Rb2CuCl2Br2 (Cmce), (001) surface, 7.1 Å film by DFT (LDA) -> magnetic moment 0.14 μB/atom
Cu₂Au (001) (I4₁/amd, #141), 23.0 Å film by optB86b-vdW -> density of states within about 0.2 eV of the Fermi level 0.301 states/eV per atom
CrSi2-type NbGe₂ (0001), 13.5 Å film by PET-MAD-S 1.6 (machine-learned potential) -> surface energy 1.77 J/m2
Zn₃Co₂Hf₃ (P6̄2m, #189) by DFT-PBEsol -> formation energy -0.34 eV/atom
Zr4NbN4 (I4/m), (100) surface, 14.1 Å film by DFT (r2SCAN) -> work function 2.48 eV
Co₂Se₃ (R3̄c, #167) by PBEsol+DMFT -> largest lasting moment of a d shell in the paramagnet 0.134 μB, largest instantaneous moment of a d shell 1.362 μB, mass enhancement of the quasiparticles 1.303
HfTiInN (P-3m1), Nb substituting for Ti, 1 in 8 by DFT (r2SCAN) -> substitution energy 0.92 eV
VNi3Se4 (P-43m) by hybrid DFT (HSE06) -> density of states within about 0.4 eV of the Fermi level 0.729 states/eV per atom
ZnCs₂Po₂ (C2/c, #15), aluminum-for-zinc substitution (Al_Zn), 1 in 6 by DFT (r2SCAN) (remark: doubtful: the moment doesn't fit the electron count, so bands are partly filled on this k-mesh) -> net spin moment of the cell 0.778 μB, largest spin moment on one atom 0.123 μB
rhombohedral HoOF (0001), 6.3 Å film by HSEsol -> computed band gap 5.80 eV
NaRb₂AsF₆ (Fm3̄m, #225), magnesium-for-sodium substitution (Mg_Na), 1 in 4 by DFT-PBEsol -> substitution energy 0.51 eV
Zr3TiNi4In2Sb2 (C2) by hybrid DFT (HSE06) -> density 7.740 g/cm³, mean distance to the nearest neighbour 2.589 Å, lattice constant a 8.540 Å, lattice constant b 12.10 Å, lattice constant c 6.039 Å, β of the conventional cell 134.9 °
LiVTiSe4 (Cm), (010) surface, 3.5 Å film by DFT-PBEsol -> mean distance to the nearest neighbour 2.405 Å, distance between the film's outermost nuclei 2.585 Å, shortest distance between two atoms 2.355 Å
PtBaN (P4₂/mmc, #131), gold-for-platinum substitution (Au_Pt), 1 in 8 by DFT-PBEsol -> substitution energy 1.22 eV
Ga₄InSc₃O₁₂ (C2/m, #12) by MACE-MPA-0 (machine-learned potential) -> bulk modulus 167 GPa
In2Al2P3As (P3m1) by hybrid DFT (HSE06) -> computed widest gap near the Fermi level 2.177 eV, computed gap between filled and empty levels 2.177 eV
Mg₂Hg₃CdO₆ (P1, #1) by MACE-MPA-0 (machine-learned potential) -> volume 15.9 Å³/atom
Al₂BeSiN₄ (I4̄2m, #121), gallium-for-aluminum substitution (Ga_Al), 1 in 16 by DFT (LDA) -> computed widest gap near the Fermi level 3.330 eV, computed gap between filled and empty levels 3.330 eV
TlVF₂ (112̄0) (R3̄m, #166), 6.5 Å film by DFT (r2SCAN) -> density of states within about 0.2 eV of the Fermi level 0.257 states/eV per atom, spin polarisation near the Fermi level 6.83 %, largest spin moment on one atom 2.388 μB
Ga₂Ir₂La (100) (P4/nmm, #129), 8.5 Å film by PET-OMAD-S (machine-learned potential) -> surface energy 1.29 J/m2
GaRhCaSr (R3m, #160) by rMS-RPBEl (remark: doubtful: it includes the strain energy of another functional's geometry) -> formation energy -0.45 eV/atom
AgSr₂O₂Br (112̄0) (R3̄m, #166), 4.0 Å film by hybrid DFT (HSE06) -> computed band gap 3.24 eV
Ge₉Si₇ (R3m, #160), neutral germanium vacancy (V_Ge) (site 6 of 9), 48-atom cell, Ge-rich by GAM (remark: doubtful: it includes the strain energy of another functional's geometry) -> formation energy 1.81 eV
CuMoO4-III (P-1), (010) surface, 4.8 Å film by DFT-PBEsol (remark: not the ground state; doubtful: two programs disagree under PBEsol) -> magnetic moment 0.00 μB/atom
CoScGe (101̄0) (P6̄2m, #189), 22.0 Å film by DFT-PBEsol -> work function 3.66 eV
Zn₃Cd₃Mg₂S₈ (Pm, #6), beryllium-for-magnesium substitution (Be_Mg) (site 2 of 2), 1 in 4 by DFT (r2SCAN) -> substitution energy 1.31 eV
Mg3Ga13 (Amm2) by SOGGA11 -> density of states within about 0.4 eV of the Fermi level 0.365 states/eV per atom
MoW₂Nb₂Ta, (100)-cut slab, about 10 Å thick (on the ordered crystal's own axes), with Al for the outermost Mo by hybrid DFT (HSE06) -> density of states within about 0.2 eV of the Fermi level 0.713 states/eV per atom
YKFr₂Br₆ (Fm3̄m, #225), neutral potassium-on-francium antisite defect (K_Fr), 40-atom cell, from the pure elements by PET-MAD-S 1.6+D3(BJ) (machine-learned potential) -> formation energy 0.45 eV
Sn₂RhCa (P2₁/m, #11) by DFT-PBEsol -> density of states within about 0.4 eV of the Fermi level 0.399 states/eV per atom
Bi₂SrO₄ (C2/m, #12), palladium-for-bismuth substitution (Pd_Bi) (site 2 of 2), 1 in 8 by optPBE-vdW -> net spin moment of the cell 0.999 μB, largest spin moment on one atom 0.401 μB
ScS (P63/mmc), Y substituting for Sc, 1 in 18 by DFT (r2SCAN) -> density of states within about 0.4 eV of the Fermi level 0.547 states/eV per atom